At the DFT-PBE level, the (100) surface plane of tetragonal Pt3In5Ga (space group No. 119) (4.5 Å film) shows a D(E) averaged from about 0.2 eV below to about 0.2 eV above EF of 0.607 states/eV per atom.

According to rev-vdW-DF2, the (001) surface of PdNiSi2 (space group P21/m) (5.8 Å film) (remark: doubtful: the k-mesh, or the interpolation on it, may be too coarse) has a D(E) averaged from about 0.2 eV below to about 0.2 eV above EF of 0.538 states/eV per atom.

According to DFT (r2SCAN), the (001) surface plane of beta-WB (space group No. 63) (10.9 Å film) has a D(E) averaged from about 0.2 eV below to about 0.2 eV above EF of 0.560 states/eV per atom.

At the DFT-PBEsol level, the (11-20) surface plane of hexagonal HfSe (space group No. 187) (8.7 Å film) shows a D(E) averaged from about 0.2 eV below to about 0.2 eV above EF of 0.652 states/eV per atom.

According to DFT-PBE, the (100) surface of RuPd2NiGe2 (space group P4/nmm) (5.5 Å film) has a D(E) averaged from about 0.2 eV below to about 0.2 eV above EF of 0.661 states/eV per atom.

At the DFT-PBEsol level, the (110) surface plane of tetragonal MnNiZn2 (space group No. 123) (7.4 Å film) shows a D(E) averaged from about 0.2 eV below to about 0.2 eV above EF of 0.680 states/eV per atom, a spin polarization P close to the Fermi level of -29.01 % and a largest single-site spin moment (m_max) of 3.113 μB.

At the DFT-PBEsol level, the (110) surface plane of tetragonal ordered W0.25Mo0.75 (space group No. 123) (6.7 Å film) shows a D(E) averaged from about 0.2 eV below to about 0.2 eV above EF of 0.983 states/eV per atom.

At the DFT-PBE level, the (100) surface plane of tetragonal CaLi2 (space group No. 139) (17.1 Å film) shows a D(E) averaged from about 0.2 eV below to about 0.2 eV above EF of 0.821 states/eV per atom.

At the DFT-PBE level, the (010) surface of TaNbAsP (space group Imm2) (5.2 Å film) shows a D(E) averaged from about 0.2 eV below to about 0.2 eV above EF of 0.990 states/eV per atom.

According to DFT-PBE, the (100) surface plane of tetragonal TiVO4 (space group No. 119) (7.5 Å film) has a D(E) averaged from about 0.2 eV below to about 0.2 eV above EF of 0.362 states/eV per atom, a spin polarization P close to the Fermi level of 71.52 % and a largest single-site spin moment (m_max) of 0.773 μB.

At the DFT (LDA) level, the (0001) surface plane of rhombohedral Bi (space group No. 166) (7.8 Å film) shows a D(E) averaged from about 0.2 eV below to about 0.2 eV above EF of 0.159 states/eV per atom.

At the DFT (r2SCAN) level, the (100) surface of Pd2GaSb (space group Pmn21) (3.7 Å film) shows a D(E) averaged from about 0.2 eV below to about 0.2 eV above EF of 0.486 states/eV per atom.

According to PBE+D3(BJ), a sheet of Hf2ZrSe3Te3 (space group Cm) (1 layer) has a D(E) averaged from about 0.2 eV below to about 0.2 eV above EF of 0.203 states/eV per atom.

At the DFT-PBE level, the (100) surface plane of tetragonal LaPd2Sb2 (space group No. 129) (4.7 Å film) shows a D(E) averaged from about 0.2 eV below to about 0.2 eV above EF of 0.591 states/eV per atom.

According to DFT-PBE, the (111) surface plane of Cu3Au-type La3In (14.7 Å film) has a D(E) averaged from about 0.2 eV below to about 0.2 eV above EF of 1.367 states/eV per atom.

At the DFT-PBEsol level, the (101) surface of CuO (space group P42/mmc) (5.1 Å film) shows a D(E) averaged from about 0.2 eV below to about 0.2 eV above EF of 0.722 states/eV per atom.